First-principles data

| crystal | space group | case | method | result |
|---|---|---|---|---|
| MgMo4Al | C2/m | +2.4% biaxial strain in the (001) plane, other dimensions held | PET-OMat-S (machine-learned potential) | energy relative to the unstrained cell 17.61 meV/atom; mean in-plane stress, positive in tension 6.862 GPa |
| TiVZn6 | P4/mmm | ε_[110] = +0.5%, uniaxial | DFT-PBE | mean transverse strain -0.142 % |
| Fe4Co5Ni | P4/mmm | -3% uniaxial strain along [100] | PET-OMat-S (machine-learned potential) | energy relative to the unstrained cell 2.560 meV/atom; uniaxial stress, positive in tension -2.430 GPa |
| W2Mo2S3Se5 | P3m1 | 4 GPa | PBE+D3(BJ) | change in volume -5.824 % |